Relaxed structures from a DFT study of Ni substituting for Si at the (131) twin boundary in C54 TiSi2

They can include metastable forms and reference structures, such as a clean host or a free molecule. Learned potentials proposed many of the starting structures, and made any amorphous part.

A periodic cell (NiSi95Ti48), relaxed in r2SCAN with the first 24 atoms held:
144
Lattice="6.2638 7.4844 0 -3.5063 7.4844 0 0 0 27.4326" pbc="T T T"
Ti 1.402 2.964 0.413
Si 0.336 5.353 0.404
Si -0.906 8.06 0.448
Si 3.979 8.061 0.448
Ti 2.78 10.448 0.413
Si 1.715 12.837 0.404
Si 0.205 0.773 0.925
Si 1.583 8.257 0.925
Ti -2.142 5.871 0.962
Ti 2.743 5.87 0.962
Si -1.057 3.393 1.124
Si 0.322 10.877 1.124
Si 1.327 4.375 25.55
Ti 0.109 6.912 25.626
Ti 4.994 6.912 25.626
Si 2.706 11.86 25.55
Si -0.995 9.371 25.68
Si 3.89 9.371 25.68
Si -2.344 6.435 25.895
Si 2.541 6.435 25.895
Si 0.037 1.687 26.008
Si 1.417 9.171 26.008
Ti -1.098 4.062 26.09
Ti 0.281 11.545 26.09
Ti 0.245 6.961 2.623
Ti 5.129 6.961 2.622
Si 1.446 4.488 2.73
Si -0.93 9.419 2.665
Si 3.955 9.419 2.665
Si 2.825 11.972 2.73
Ti 0.141 2.36 3.236
Si -1.004 4.818 3.235
Si 3.88 4.817 3.236
Ti 1.519 9.844 3.237
Si -2.205 7.352 3.299
Si 2.681 7.353 3.3
Ti 2.59 3.493 4.993
Si 1.411 5.968 4.97
Si 0.259 8.494 5.013
Si 5.144 8.495 5.011
Ti 3.969 10.975 4.989
Si 2.789 13.45 4.966
Ti -1.034 6.355 5.544
Ti 3.852 6.356 5.545
Si -2.188 8.828 5.512
Si 2.696 8.829 5.517
Si 0.147 3.874 5.575
Si 1.527 11.357 5.577
Si -1.136 2.46 7.219
Si 0.246 9.949 7.225
Si -2.3 4.995 7.297
Si 2.586 5.006 7.304
Ti -3.463 7.475 7.264
Ti 1.421 7.478 7.272
Ti 1.305 2.861 7.836
Si 0.137 5.342 7.813
Ti 2.685 10.342 7.848
Si 1.521 12.825 7.806
Si -1.027 7.865 7.872
Si 3.863 7.867 7.882
Ti -1.136 3.971 9.546
Si -2.3 6.452 9.525
Si 2.579 6.461 9.546
Ti 0.246 11.478 9.539
Si 0.025 1.491 9.567
Si 1.403 8.982 9.583
Si 1.307 4.355 10.144
Ti 5.023 6.836 10.136
Si -1.044 9.347 10.065
Si 3.837 9.32 10.091
Si 2.686 11.857 10.148
Ti 0.134 6.842 10.151
Ti -2.251 7.976 11.85
Si 0.024 2.974 11.882
Si -1.135 5.535 11.948
Si 1.397 10.544 11.887
Si 3.739 5.575 11.979
Ti 2.597 8.019 11.957
Si 0.161 8.469 12.212
Si 1.325 5.749 12.287
Si 5.073 8.349 12.289
Si 2.707 13.271 12.336
Ti 2.445 3.373 12.412
Ti 3.84 10.856 12.392
Ti -0.008 4.486 14.136
Ti 1.338 12.036 14.136
Ni 2.713 14.75 14.139
Si 1.044 1.996 14.16
Si -1.26 6.882 14.164
Si 3.84 6.922 14.19
Si 2.403 9.684 14.158
Si 1.2 6.748 14.562
Ti 0.039 9.115 14.709
Ti 4.83 9.271 14.705
Si 3.778 11.774 14.79
Si 2.434 4.094 14.852
Si 3.691 5.588 16.342
Ti 2.517 8.056 16.309
Si -1.177 5.591 16.382
Ti -2.325 8.046 16.391
Si -0.054 3.02 16.472
Si 1.315 10.54 16.46
Ti 1.251 5.149 16.934
Si 4.992 7.639 16.865
Si 3.76 10.213 16.942
Ti 2.625 12.671 16.926
Si 0.106 7.641 17.013
Si -1.107 10.18 16.97
Si -0.037 1.52 18.657
Ti -1.207 4.009 18.714
Si -2.38 6.489 18.721
Si 2.512 6.499 18.704
Si 1.349 9.022 18.683
Ti 0.175 11.501 18.713
Si 0.071 6.146 19.223
Si 4.953 6.164 19.206
Ti -1.092 8.623 19.241
Ti 3.792 8.634 19.234
Si 1.236 3.61 19.286
Si 2.616 11.11 19.282
Si 2.508 5.021 20.924
Si 3.891 12.502 20.933
Ti 1.332 7.486 20.982
Ti 6.216 7.484 20.98
Si 0.169 9.958 21.012
Si 5.056 9.957 21.008
Si 1.236 2.128 21.51
Ti 0.071 4.614 21.544
Si 2.618 9.617 21.505
Ti 1.447 12.103 21.538
Si -1.11 7.093 21.575
Si 3.777 7.096 21.569
Ti 2.506 3.473 23.242
Si 0.158 8.479 23.245
Si 5.044 8.477 23.245
Ti 3.885 10.957 23.241
Si 1.353 5.962 23.275
Si 2.732 13.443 23.275
Si 0.06 3.082 23.833
Si -1.079 5.601 23.77
Si 3.805 5.603 23.767
Si 1.439 10.569 23.831
Ti -2.278 8.096 23.865
Ti 2.607 8.097 23.864

A periodic cell (NiSi95Ti48), relaxed in r2SCAN with the first 24 atoms held:
144
Lattice="6.2638 7.4844 0 -3.5063 7.4844 0 0 0 27.4326" pbc="T T T"
Ti 1.402 2.964 0.413
Si 0.336 5.353 0.404
Si -0.906 8.06 0.448
Si 3.979 8.061 0.448
Ti 2.78 10.448 0.413
Si 1.715 12.837 0.404
Si 0.205 0.773 0.925
Si 1.583 8.257 0.925
Ti -2.142 5.871 0.962
Ti 2.743 5.87 0.962
Si -1.057 3.393 1.124
Si 0.322 10.877 1.124
Si 1.327 4.375 25.55
Ti 0.109 6.912 25.626
Ti 4.994 6.912 25.626
Si 2.706 11.86 25.55
Si -0.995 9.371 25.68
Si 3.89 9.371 25.68
Si -2.344 6.435 25.895
Si 2.541 6.435 25.895
Si 0.037 1.687 26.008
Si 1.417 9.171 26.008
Ti -1.098 4.062 26.09
Ti 0.281 11.545 26.09
Ti 0.243 6.963 2.621
Ti 5.129 6.963 2.622
Si 1.445 4.49 2.73
Si -0.931 9.421 2.665
Si 3.954 9.422 2.666
Si 2.824 11.975 2.731
Ti 0.14 2.362 3.235
Si -1.006 4.82 3.235
Si 3.879 4.82 3.235
Ti 1.519 9.847 3.235
Si -2.205 7.354 3.298
Si 2.679 7.354 3.298
Ti 2.588 3.496 4.989
Si 1.409 5.97 4.966
Si 0.257 8.5 5.012
Si 5.142 8.5 5.012
Ti 3.967 10.982 4.992
Si 2.789 13.458 4.968
Ti -1.034 6.361 5.544
Ti 3.85 6.361 5.542
Si -2.192 8.833 5.513
Si 2.696 8.833 5.511
Si 0.146 3.878 5.577
Si 1.524 11.365 5.573
Si -1.138 2.467 7.225
Si 0.243 9.954 7.217
Si -2.301 5.011 7.301
Si 2.584 5.005 7.297
Ti -3.466 7.484 7.271
Ti 1.419 7.481 7.261
Ti 1.301 2.861 7.839
Si 0.139 5.348 7.812
Ti 2.684 10.354 7.835
Si 1.517 12.834 7.806
Si -1.024 7.872 7.873
Si 3.854 7.874 7.876
Ti -1.139 3.987 9.542
Si -2.302 6.473 9.545
Si 2.579 6.456 9.529
Ti 0.243 11.488 9.542
Si 0.019 1.505 9.585
Si 1.398 8.988 9.56
Si 1.302 4.36 10.131
Ti 5.019 6.848 10.141
Si -1.054 9.344 10.064
Si 3.847 9.345 10.1
Si 2.687 11.86 10.137
Ti 0.135 6.849 10.157
Ti 2.561 7.992 11.846
Si 1.416 10.525 11.841
Si 0.008 2.985 11.908
Ti -2.278 8.02 11.923
Si -1.149 5.564 11.977
Si 3.752 5.601 12.012
Si 0.158 8.488 12.193
Si 1.331 5.736 12.292
Si 5.002 8.343 12.308
Si 2.708 13.255 12.318
Ti 2.466 3.396 12.365
Ti 3.829 10.873 12.401
Ni 3.626 7.12 14.026
Si 1.083 2.161 14.146
Ti -0.015 4.527 14.143
Si 2.504 9.435 14.139
Ti 1.39 11.943 14.108
Si -1.182 6.906 14.176
Si 1.291 6.773 14.531
Si 2.416 14.222 14.623
Ti 0.033 9.132 14.675
Ti 4.977 9.164 14.74
Si 2.458 4.127 14.806
Si 3.817 11.566 14.849
Si 3.723 5.726 16.124
Ti -2.374 8.029 16.305
Si -1.19 5.575 16.356
Ti 2.512 8.046 16.391
Si 1.317 10.507 16.442
Si -0.043 3.047 16.477
Ti 1.27 5.175 16.905
Si -1.112 10.18 16.933
Ti 2.619 12.625 16.935
Si 0.076 7.644 16.997
Si 4.976 7.639 17.023
Si 3.777 10.172 16.964
Si -0.024 1.525 18.689
Ti -1.203 4.002 18.715
Si -2.376 6.481 18.711
Si 2.524 6.48 18.695
Si 1.349 9.013 18.682
Ti 0.177 11.488 18.695
Si 4.959 6.143 19.212
Si 0.078 6.15 19.209
Ti -1.088 8.619 19.25
Si 1.246 3.621 19.269
Ti 3.796 8.62 19.253
Si 2.613 11.099 19.284
Si 2.515 5.009 20.925
Si 3.889 12.497 20.928
Ti 1.335 7.479 20.978
Ti 6.219 7.479 20.983
Si 0.172 9.952 21.014
Si 5.057 9.953 21.017
Si 1.24 2.125 21.508
Ti 0.073 4.611 21.54
Si 2.618 9.608 21.513
Ti 1.45 12.094 21.544
Si -1.105 7.088 21.572
Si 3.779 7.085 21.573
Ti 2.507 3.472 23.24
Si 0.16 8.476 23.242
Si 5.044 8.473 23.245
Ti 3.886 10.955 23.243
Si 1.356 5.958 23.272
Si 2.735 13.443 23.274
Si 0.061 3.081 23.833
Si -1.077 5.599 23.769
Si 3.807 5.6 23.768
Si 1.439 10.566 23.834
Ti -2.276 8.094 23.863
Ti 2.608 8.094 23.865

A periodic cell (NiSi95Ti48), relaxed in r2SCAN with the first 24 atoms held:
144
Lattice="6.2638 7.4844 0 -3.5063 7.4844 0 0 0 27.4326" pbc="T T T"
Ti 1.402 2.964 0.413
Si 0.336 5.353 0.404
Si -0.906 8.06 0.448
Si 3.979 8.061 0.448
Ti 2.78 10.448 0.413
Si 1.715 12.837 0.404
Si 0.205 0.773 0.925
Si 1.583 8.257 0.925
Ti -2.142 5.871 0.962
Ti 2.743 5.87 0.962
Si -1.057 3.393 1.124
Si 0.322 10.877 1.124
Si 1.327 4.375 25.55
Ti 0.109 6.912 25.626
Ti 4.994 6.912 25.626
Si 2.706 11.86 25.55
Si -0.995 9.371 25.68
Si 3.89 9.371 25.68
Si -2.344 6.435 25.895
Si 2.541 6.435 25.895
Si 0.037 1.687 26.008
Si 1.417 9.171 26.008
Ti -1.098 4.062 26.09
Ti 0.281 11.545 26.09
Ti 0.274 6.975 2.625
Ti 5.16 6.975 2.626
Si 1.474 4.503 2.734
Si -0.902 9.433 2.672
Si 3.984 9.433 2.671
Si 2.855 11.987 2.735
Ti 0.173 2.381 3.223
Si -0.969 4.838 3.222
Si 3.916 4.838 3.22
Ti 1.552 9.864 3.22
Si -2.171 7.371 3.285
Si 2.713 7.37 3.284
Ti 2.652 3.529 4.985
Si 1.477 6.002 4.963
Si 0.323 8.529 5.006
Si 5.21 8.532 5.009
Ti 4.033 11.015 4.989
Si 2.857 13.49 4.967
Ti -0.963 6.397 5.527
Ti 3.92 6.399 5.52
Si -2.118 8.872 5.496
Si 2.767 8.871 5.489
Si 0.215 3.919 5.563
Si 1.591 11.4 5.553
Si -1.03 2.52 7.214
Ti 1.515 7.532 7.243
Si 0.338 10.001 7.206
Si -2.196 5.061 7.295
Si 2.684 5.058 7.287
Ti -3.366 7.534 7.252
Ti 1.413 2.924 7.821
Si 0.256 5.409 7.804
Si -0.928 7.925 7.848
Si 3.956 7.921 7.838
Ti 2.785 10.405 7.8
Si 1.621 12.892 7.787
Si 0.156 1.584 9.546
Ti -0.998 4.077 9.528
Si -2.178 6.536 9.52
Si 2.704 6.538 9.512
Si 1.531 9.049 9.54
Ti 0.347 11.53 9.503
Si 3.99 9.443 10.014
Ti 5.146 6.933 10.147
Si -0.908 9.41 10.059
Si 2.804 11.929 10.118
Ti 0.261 6.927 10.156
Si 1.455 4.568 10.316
Si 0.122 3.182 11.809
Si 3.776 5.553 11.831
Ti -2.071 8.056 11.844
Ti 2.855 8.101 11.775
Si 1.49 10.533 11.751
Si -0.931 5.598 12.019
Si 5.274 8.57 12.247
Si 2.775 13.293 12.312
Ti 2.557 3.314 12.39
Si 0.439 8.327 12.372
Ti 3.907 10.903 12.38
Ni 1.584 5.914 12.603
Si 0.891 2.019 14.045
Si 2.27 9.479 14.012
Si 3.419 6.865 14.07
Ti 1.276 11.948 14.09
Ti -0.152 4.439 14.182
Si -1.358 6.873 14.161
Si 1.014 6.669 14.711
Ti 4.736 9.041 14.72
Ti -0.147 9.089 14.734
Si 2.399 14.147 14.684
Si 2.292 4.106 14.8
Si 3.692 11.49 14.863
Si 3.574 5.518 16.333
Si -1.312 5.495 16.379
Ti -2.492 7.961 16.357
Ti 2.396 7.969 16.366
Si 1.204 10.442 16.443
Si -0.184 2.939 16.46
Si -1.236 10.116 16.946
Ti 1.124 5.081 16.968
Si -0.039 7.569 17.03
Si 4.842 7.565 17.027
Si 3.653 10.105 16.967
Ti 2.497 12.571 16.952
Si -0.126 1.474 18.683
Ti -1.303 3.944 18.713
Si -2.475 6.426 18.726
Si 2.409 6.428 18.724
Si 1.253 8.964 18.68
Ti 0.075 11.435 18.699
Si -0.026 6.096 19.233
Si 4.862 6.097 19.23
Si 1.142 3.565 19.293
Ti -1.186 8.571 19.263
Ti 3.698 8.566 19.268
Si 2.517 11.05 19.294
Si 2.445 4.975 20.928
Si 3.823 12.46 20.93
Ti 1.27 7.446 20.982
Ti 6.154 7.442 20.984
Si 0.105 9.917 21.011
Si 4.991 9.915 21.014
Si 1.178 2.091 21.526
Si 2.556 9.579 21.527
Ti 0.008 4.575 21.558
Si -1.169 7.054 21.59
Si 3.715 7.053 21.592
Ti 1.386 12.061 21.556
Ti 2.474 3.451 23.242
Si 0.127 8.455 23.245
Si 5.012 8.455 23.246
Ti 3.854 10.936 23.244
Si 1.321 5.938 23.274
Si 2.699 13.422 23.276
Si 0.031 3.066 23.843
Si -1.107 5.585 23.778
Si 3.779 5.585 23.778
Si 1.41 10.55 23.843
Ti -2.307 8.08 23.872
Ti 2.578 8.08 23.872

A periodic cell (NiSi95Ti48), relaxed in r2SCAN with the first 24 atoms held:
144
Lattice="6.2638 7.4844 0 -3.5063 7.4844 0 0 0 27.4326" pbc="T T T"
Ti 1.402 2.964 0.413
Si 0.336 5.353 0.404
Si -0.906 8.06 0.448
Si 3.979 8.061 0.448
Ti 2.78 10.448 0.413
Si 1.715 12.837 0.404
Si 0.205 0.773 0.925
Si 1.583 8.257 0.925
Ti -2.142 5.871 0.962
Ti 2.743 5.87 0.962
Si -1.057 3.393 1.124
Si 0.322 10.877 1.124
Si 1.327 4.375 25.55
Ti 0.109 6.912 25.626
Ti 4.994 6.912 25.626
Si 2.706 11.86 25.55
Si -0.995 9.371 25.68
Si 3.89 9.371 25.68
Si -2.344 6.435 25.895
Si 2.541 6.435 25.895
Si 0.037 1.687 26.008
Si 1.417 9.171 26.008
Ti -1.098 4.062 26.09
Ti 0.281 11.545 26.09
Ti 0.245 6.97 2.63
Ti 5.129 6.966 2.624
Si 1.446 4.497 2.739
Si -0.93 9.427 2.672
Si 3.954 9.425 2.667
Si 2.824 11.979 2.733
Ti 0.139 2.367 3.238
Si -1.005 4.824 3.236
Si 3.88 4.824 3.24
Ti 1.519 9.85 3.24
Si -2.205 7.358 3.301
Si 2.681 7.359 3.306
Ti 2.59 3.505 5.001
Si 1.411 5.98 4.976
Si 0.259 8.508 5.024
Si 5.143 8.507 5.017
Ti 3.965 10.986 4.995
Si 2.787 13.459 4.97
Ti -1.036 6.368 5.546
Si -2.188 8.84 5.514
Si 2.695 8.839 5.522
Si 0.145 3.887 5.575
Ti 3.852 6.37 5.558
Si 1.524 11.369 5.59
Si -1.14 2.481 7.223
Si 0.248 9.962 7.239
Si -2.307 5.012 7.308
Si 2.581 5.026 7.309
Ti -3.465 7.49 7.267
Ti 1.424 7.505 7.291
Ti 1.304 2.881 7.835
Si 0.137 5.368 7.803
Si 1.517 12.843 7.836
Si -1.027 7.882 7.884
Si 3.864 7.887 7.883
Ti 2.68 10.353 7.869
Si 0.011 1.505 9.548
Ti -1.131 4.011 9.536
Si -2.302 6.455 9.537
Si 2.599 6.509 9.559
Ti 0.248 11.494 9.574
Si 1.422 9.117 9.789
Si -1.085 9.369 10.039
Si 1.31 4.397 10.127
Ti 0.15 6.87 10.135
Si 3.844 9.364 10.108
Ti 5.036 6.857 10.166
Si 2.666 11.792 10.232
Si 0.053 3.082 11.845
Si 3.836 5.454 11.935
Ti -2.244 8.039 11.916
Si -1.107 5.603 11.955
Ti 2.669 8.009 11.973
Si 0.199 8.588 12.046
Ni 1.427 10.472 11.99
Si 5.102 8.508 12.189
Si 1.373 5.777 12.269
Si 2.741 13.242 12.29
Ti 2.427 3.404 12.382
Ti 3.925 10.906 12.382
Si 1.055 2.125 14.129
Ti -0.006 4.535 14.12
Si 2.454 9.695 14.079
Si -1.194 6.936 14.154
Si 3.718 6.891 14.159
Ti 1.383 12.046 14.173
Si 1.209 6.775 14.529
Ti 0.047 9.153 14.58
Si 2.6 14.232 14.618
Ti 4.914 9.122 14.674
Si 2.448 4.131 14.82
Si 3.841 11.611 14.837
Ti -2.361 8.02 16.349
Ti 2.527 8.038 16.287
Si -0.052 3.009 16.441
Si -1.179 5.576 16.364
Si 3.701 5.571 16.377
Si 1.323 10.494 16.431
Ti 1.252 5.143 16.923
Si -1.106 10.16 16.915
Si 3.775 10.165 16.935
Ti 2.63 12.626 16.938
Si 0.097 7.643 16.962
Si 4.971 7.631 16.998
Si -0.028 1.514 18.672
Ti -1.204 3.99 18.697
Si -2.379 6.474 18.718
Si 2.504 6.476 18.707
Si 1.356 8.999 18.655
Ti 0.173 11.472 18.689
Si 0.07 6.137 19.202
Si 4.949 6.136 19.211
Ti -1.085 8.61 19.23
Ti 3.795 8.61 19.243
Si 1.239 3.602 19.268
Si 2.615 11.084 19.273
Si 2.513 5.005 20.915
Si 3.89 12.49 20.922
Ti 1.332 7.474 20.971
Ti 6.217 7.473 20.974
Si 0.17 9.948 21
Si 5.056 9.948 21.006
Si 1.239 2.118 21.503
Ti 0.072 4.607 21.533
Si 2.617 9.603 21.505
Ti 1.45 12.088 21.538
Si -1.108 7.083 21.571
Si 3.776 7.081 21.574
Ti 2.507 3.468 23.234
Si 0.161 8.472 23.239
Si 5.046 8.472 23.241
Ti 3.886 10.951 23.238
Si 1.356 5.955 23.268
Si 2.735 13.439 23.27
Si 0.062 3.079 23.831
Si -1.077 5.595 23.767
Si 3.807 5.596 23.768
Si 1.439 10.563 23.832
Ti -2.276 8.092 23.863
Ti 2.609 8.092 23.862

A periodic cell (NiSi95Ti48), relaxed in r2SCAN with the first 24 atoms held:
144
Lattice="6.2638 7.4844 0 -3.5063 7.4844 0 0 0 27.4326" pbc="T T T"
Ti 1.402 2.964 0.413
Si 0.336 5.353 0.404
Si -0.906 8.06 0.448
Si 3.979 8.061 0.448
Ti 2.78 10.448 0.413
Si 1.715 12.837 0.404
Si 0.205 0.773 0.925
Si 1.583 8.257 0.925
Ti -2.142 5.871 0.962
Ti 2.743 5.87 0.962
Si -1.057 3.393 1.124
Si 0.322 10.877 1.124
Si 1.327 4.375 25.55
Ti 0.109 6.912 25.626
Ti 4.994 6.912 25.626
Si 2.706 11.86 25.55
Si -0.995 9.371 25.68
Si 3.89 9.371 25.68
Si -2.344 6.435 25.895
Si 2.541 6.435 25.895
Si 0.037 1.687 26.008
Si 1.417 9.171 26.008
Ti -1.098 4.062 26.09
Ti 0.281 11.545 26.09
Ti 0.256 6.976 2.626
Ti 5.14 6.975 2.624
Si 1.454 4.505 2.735
Si -0.919 9.435 2.672
Si 3.966 9.433 2.67
Si 2.835 11.988 2.733
Ti 0.154 2.378 3.229
Si -0.991 4.835 3.226
Si 3.893 4.834 3.228
Ti 1.533 9.863 3.23
Si -2.192 7.37 3.289
Si 2.693 7.369 3.292
Ti 2.612 3.523 4.991
Si 1.437 5.999 4.969
Si 0.284 8.53 5.014
Si 5.165 8.528 5.011
Ti 3.993 11.009 4.988
Si 2.815 13.487 4.967
Ti -1.004 6.393 5.536
Ti 3.876 6.393 5.538
Si -2.163 8.862 5.502
Si 2.724 8.864 5.508
Si 0.171 3.914 5.574
Si 1.552 11.396 5.567
Si -1.098 2.497 7.21
Si 0.286 9.993 7.214
Si -2.257 5.044 7.293
Si 2.626 5.061 7.304
Ti -3.424 7.525 7.266
Ti 1.459 7.524 7.263
Ti 1.349 2.912 7.813
Si 0.189 5.402 7.813
Ti 2.723 10.389 7.823
Si 1.558 12.883 7.793
Si -0.982 7.915 7.859
Si 3.89 7.898 7.894
Si 0.076 1.569 9.539
Ti -1.089 4.04 9.522
Si -2.229 6.533 9.534
Ti 0.283 11.541 9.515
Si 1.452 9.043 9.566
Si 2.663 6.471 9.691
Si 1.347 4.421 10.144
Ti 5.112 6.928 10.113
Si -1.003 9.421 10.052
Si 3.888 9.395 10.063
Si 2.742 11.932 10.094
Ti 0.189 6.915 10.175
Si 0.045 3.098 11.822
Si 1.393 10.853 11.803
Ti -2.167 8.066 11.876
Ti 2.708 8.079 11.882
Si -1.123 5.603 11.977
Ni 3.778 5.635 11.986
Si 5.155 8.473 12.222
Si 0.302 8.65 12.174
Si 1.444 5.781 12.337
Si 2.662 13.302 12.277
Ti 2.445 3.389 12.417
Ti 3.862 10.891 12.37
Si 3.656 6.839 14.047
Si 0.987 2.067 14.114
Ti -0.044 4.496 14.127
Si -1.264 6.901 14.148
Si 2.358 9.576 14.051
Ti 1.346 11.984 14.153
Si 1.116 6.704 14.645
Ti -0.042 9.089 14.698
Ti 4.844 9.073 14.698
Si 2.528 14.173 14.674
Si 3.791 11.545 14.842
Si 2.397 4.06 14.857
Ti 2.487 7.981 16.314
Si -0.1 2.971 16.445
Si -1.228 5.526 16.372
Si 3.656 5.541 16.356
Ti -2.402 7.982 16.359
Si 1.278 10.45 16.454
Ti 1.207 5.105 16.943
Si 3.729 10.121 16.944
Ti 2.583 12.58 16.948
Si 0.05 7.593 17.013
Si 4.927 7.586 17.011
Si -1.155 10.128 16.952
Si -0.061 1.486 18.68
Ti -1.24 3.956 18.703
Si -2.413 6.438 18.724
Si 2.472 6.443 18.718
Si 1.319 8.97 18.681
Ti 0.14 11.443 18.707
Si 0.037 6.104 19.223
Si 4.92 6.109 19.219
Si 1.204 3.576 19.285
Ti -1.121 8.578 19.254
Ti 3.763 8.578 19.254
Si 2.583 11.059 19.285
Si 2.489 4.983 20.925
Si 3.867 12.466 20.928
Ti 1.311 7.45 20.98
Ti 6.195 7.45 20.98
Si 0.148 9.925 21.011
Si 5.033 9.926 21.011
Si 1.218 2.097 21.516
Ti 0.05 4.584 21.55
Si 2.596 9.581 21.519
Ti 1.428 12.067 21.548
Si -1.129 7.061 21.583
Si 3.756 7.06 21.582
Ti 2.495 3.455 23.241
Si 0.149 8.459 23.245
Si 5.034 8.457 23.245
Ti 3.874 10.938 23.242
Si 1.344 5.943 23.274
Si 2.723 13.426 23.273
Si 0.05 3.069 23.838
Si -1.087 5.585 23.773
Si 3.798 5.585 23.774
Si 1.429 10.554 23.838
Ti -2.287 8.083 23.867
Ti 2.598 8.083 23.867

A periodic cell (NiSi95Ti48), relaxed in r2SCAN with the first 24 atoms held:
144
Lattice="6.2638 7.4844 0 -3.5063 7.4844 0 0 0 27.4326" pbc="T T T"
Ti 1.402 2.964 0.413
Si 0.336 5.353 0.404
Si -0.906 8.06 0.448
Si 3.979 8.061 0.448
Ti 2.78 10.448 0.413
Si 1.715 12.837 0.404
Si 0.205 0.773 0.925
Si 1.583 8.257 0.925
Ti -2.142 5.871 0.962
Ti 2.743 5.87 0.962
Si -1.057 3.393 1.124
Si 0.322 10.877 1.124
Si 1.327 4.375 25.55
Ti 0.109 6.912 25.626
Ti 4.994 6.912 25.626
Si 2.706 11.86 25.55
Si -0.995 9.371 25.68
Si 3.89 9.371 25.68
Si -2.344 6.435 25.895
Si 2.541 6.435 25.895
Si 0.037 1.687 26.008
Si 1.417 9.171 26.008
Ti -1.098 4.062 26.09
Ti 0.281 11.545 26.09
Ti 0.242 6.964 2.625
Ti 5.127 6.964 2.624
Si 1.445 4.49 2.733
Si -0.932 9.422 2.668
Si 3.953 9.422 2.667
Si 2.823 11.975 2.731
Ti 0.138 2.362 3.238
Si -1.008 4.818 3.237
Si 3.878 4.819 3.238
Ti 1.518 9.845 3.238
Si -2.207 7.356 3.303
Si 2.678 7.355 3.302
Ti 2.586 3.496 4.994
Si 1.406 5.972 4.97
Si 0.254 8.504 5.022
Si 5.139 8.502 5.018
Ti 3.963 10.978 4.993
Si 2.784 13.453 4.971
Ti -1.038 6.362 5.545
Ti 3.848 6.36 5.549
Si -2.192 8.834 5.52
Si 2.69 8.831 5.521
Si 0.142 3.877 5.574
Si 1.521 11.359 5.58
Si -1.136 2.475 7.226
Si 0.238 9.95 7.233
Si -2.311 5.01 7.299
Si 2.576 5.006 7.297
Ti -3.471 7.485 7.271
Ti 1.411 7.485 7.283
Si 0.132 5.343 7.795
Si 1.507 12.835 7.817
Ti 1.307 2.867 7.853
Si -1.036 7.892 7.905
Si 3.856 7.877 7.879
Ti 2.676 10.35 7.858
Ti -1.134 4.002 9.538
Si -2.322 6.461 9.538
Si 2.583 6.474 9.538
Si 0.052 1.499 9.595
Ti 0.235 11.46 9.553
Si 1.407 8.985 9.655
Si 1.304 4.372 10.136
Ti 0.126 6.815 10.084
Si 3.838 9.344 10.061
Ti 5.01 6.85 10.153
Si -0.971 9.298 10.217
Si 2.674 11.845 10.158
Si 0.027 3.07 11.874
Ti -2.334 8.021 11.944
Ti 2.648 8.025 11.944
Si -1.154 5.619 11.96
Si 3.724 5.559 11.961
Si 1.345 10.371 11.992
Si 1.273 5.837 12.238
Si 5.046 8.499 12.155
Ni 0.216 8.323 12.331
Si 2.68 13.236 12.26
Ti 2.441 3.416 12.404
Ti 3.835 10.901 12.373
Ti -0.003 4.544 14.125
Si -1.153 6.985 14.117
Ti 1.37 12.027 14.145
Si 1.103 2.131 14.155
Si 3.717 6.917 14.163
Si 2.474 9.652 14.159
Si 1.219 6.842 14.467
Si 2.615 14.259 14.546
Ti 4.946 9.138 14.643
Ti 0.068 9.192 14.668
Si 2.44 4.165 14.834
Si 3.841 11.634 14.817
Ti -2.35 8.035 16.337
Ti 2.528 8.037 16.314
Si -0.049 3.026 16.436
Si -1.171 5.588 16.35
Si 3.71 5.582 16.377
Si 1.328 10.522 16.466
Ti 1.255 5.156 16.933
Si -1.106 10.18 16.94
Si 3.781 10.175 16.927
Ti 2.642 12.647 16.925
Si 0.099 7.644 16.987
Si 4.98 7.649 16.992
Si -0.024 1.529 18.67
Ti -1.201 4.003 18.693
Si -2.373 6.488 18.709
Si 2.51 6.483 18.716
Si 1.355 9.008 18.672
Ti 0.177 11.485 18.706
Si 0.072 6.148 19.207
Si 4.958 6.148 19.207
Ti -1.085 8.622 19.239
Ti 3.8 8.62 19.238
Si 1.239 3.614 19.276
Si 2.623 11.098 19.275
Si 2.514 5.013 20.924
Si 3.894 12.496 20.922
Ti 1.334 7.48 20.978
Ti 6.219 7.481 20.976
Si 0.173 9.954 21.009
Si 5.058 9.956 21.005
Si 1.241 2.125 21.505
Ti 0.074 4.613 21.538
Si 2.62 9.61 21.505
Ti 1.454 12.096 21.536
Si -1.106 7.089 21.572
Si 3.779 7.09 21.572
Ti 2.508 3.471 23.239
Si 0.161 8.474 23.243
Si 5.046 8.476 23.242
Ti 3.887 10.956 23.239
Si 1.357 5.959 23.273
Si 2.735 13.442 23.271
Si 0.062 3.082 23.831
Si -1.076 5.599 23.767
Si 3.809 5.598 23.768
Si 1.441 10.566 23.831
Ti -2.276 8.095 23.862
Ti 2.61 8.095 23.862
